First-principles data

## BiSb3Te3 [R3m]
r²SCAN+rVV10 results
atomic volume: 32.9 A^3/atom

## NaCo2CrS4 [No. 156]
r2SCAN results
calculated E_g (direct): 0.87 eV

## TlCu2NbS4 [Ama2]
r²SCAN+rVV10 results
E_form: -0.73 eV atom⁻¹

## AgBe2BS4 [No. 121]
HSEsol results
calculated E_g (direct): 3.42 eV
ρ_calc: 3.68 g/cc